{"compound": "Sc3Ta3Al2N2", "space_group": "Amm2", "method": "MACE-MPA-0 (machine-learned potential)", "ΔH_f [eV/atom]": -0.8}
{"compound": "stannite Cu2ZnGeS4", "space_group": "I-42m", "method": "rev-vdW-DF2", "ΔH_f [eV/atom]": -0.5}
{"compound": "rubidium hexafluoroantimonate", "space_group": "R-3", "method": "r2SCAN", "ΔH_f [eV/atom]": -2.8}
{"compound": "cadmium metastannate", "space_group": "C2/m", "method": "PBE", "ΔH_f [eV/atom]": -1.3}
{"compound": "YAl2Ge2", "space_group": "P-3m1", "method": "r2SCAN", "remark": "doubtful: it includes the strain energy of another functional's geometry", "ΔH_f [eV/atom]": -0.5}
{"compound": "SrHfNi2Sb2", "space_group": "R3m", "method": "MACE-MPA-0 (machine-learned potential)", "ΔH_f [eV/atom]": -0.7}
{"compound": "Nb4C3N", "space_group": "Pm-3m", "method": "PBE", "remark": "doubtful: it includes the strain energy of another functional's geometry", "ΔH_f [eV/atom]": -0.7}
{"compound": "Cr3MoAs4", "space_group": "P2/m", "method": "r2SCAN", "remark": "doubtful: it includes the strain energy of another functional's geometry", "ΔH_f [eV/atom]": -0.3}
{"compound": "Ag6GaSb", "space_group": "Pmm2", "method": "r2SCAN", "ΔH_f [eV/atom]": 0.0}
{"compound": "FeReS4", "space_group": "P2/m", "method": "LAK", "remark": "doubtful: it includes the strain energy of another functional's geometry", "ΔH_f [eV/atom]": -0.3}
{"compound": "Ca2ZnF6", "space_group": "Immm", "method": "SevenNet-0 (machine-learned potential)", "ΔH_f [eV/atom]": -3.3}
{"compound": "NbZr3Si2Ge2", "space_group": "Pm", "method": "vdW-DF-cx", "remark": "doubtful: it includes the strain energy of another functional's geometry", "ΔH_f [eV/atom]": -0.8}
{"compound": "Er2TbCo13C2", "space_group": "P6/mmm", "method": "PBE", "ΔH_f [eV/atom]": -0.1}
{"compound": "cubic perovskite lead hafnate", "system": "optimized from Pm-3m input geometry", "method": "PBEsol", "remark": "doubtful: it includes the strain energy of another functional's geometry", "ΔH_f [eV/atom]": -2.7}
{"compound": "PtGe2Te3", "space_group": "Immm", "method": "r2SCAN", "ΔH_f [eV/atom]": -0.1}
{"compound": "Co2PdNi", "space_group": "P-6m2", "method": "MACE-MPA-0 (machine-learned potential)", "ΔH_f [eV/atom]": 0.1}
{"compound": "InGaSe2", "space_group": "P-6m2", "method": "PBE+D3(BJ)", "ΔH_f [eV/atom]": -0.5}
{"compound": "alpha-Cs3Sb2Cl9", "space_group": "P321", "method": "LDA", "remark": "doubtful: it includes the strain energy of another functional's geometry", "ΔH_f [eV/atom]": -1.6}
{"compound": "CuH4CoO4", "space_group": "P-1", "method": "r2SCAN+rVV10", "remark": "doubtful: it includes the strain energy of another functional's geometry", "ΔH_f [eV/atom]": -1.0}
{"compound": "Pd3Cu3Sn2", "space_group": "R-3m", "method": "revTPSS", "remark": "doubtful: it includes the strain energy of another functional's geometry", "ΔH_f [eV/atom]": -0.3}
{"compound": "LiHgC12", "space_group": "P6/mmm", "method": "MACE-MPA-0 (machine-learned potential)", "remark": "doubtful: it relaxed to a cell whose proportions differ from the given one's by over 8%", "ΔH_f [eV/atom]": -0.1}
{"compound": "Na2CuClBr2", "space_group": "P3m1", "method": "PBE+D3(BJ)", "ΔH_f [eV/atom]": -1.3}
{"compound": "WPtTe4", "space_group": "P-3m1", "method": "PBEsol", "ΔH_f [eV/atom]": -0.1}
{"compound": "RbLaSn2O6", "space_group": "P4/mmm", "method": "RPBE", "ΔH_f [eV/atom]": -2.0}